DFT results

[optB88-vdW//r²SCAN+rVV10] non-crystalline HfO2 (OH coverage 6.7 nm⁻²) carrying the O-Ru(dmpd)* fragment of O-H* + Ru(dmpd)2 → O-Ru(dmpd)* + Hdmpd, reaction Ru(dmpd)* + H2 → RuH* + Hdmpd, simulation cell cross-section 1.19 nm² (remark: not checked against measurements; a structure isn't fully relaxed; one patch of a glass that a learned potential made; the precursor's own reaction is doubtful; the reference surface relaxed to a lower form): ΔE_rxn (separated reactants → separated products) = 3.25 eV, ΔE_des (gaseous product) = 3.33 eV
[transition-state theory on optB88-vdW//r²SCAN+rVV10] TiN(100) (clean surface), (1,3-cyclohexadiene)(p-cymene)ruthenium adsorbed on a full inhibitor layer of aniline (bound by aniline → C6H6N* + ½ H2; 4.5 per nm²), A = 1.78 nm², P = 10 Pa (remark: not checked against measurements; with estimated vibrations): common logarithm of the fraction of sites occupied by the intact molecule at equilibrium at 250 °C, disregarding reactions = -7.9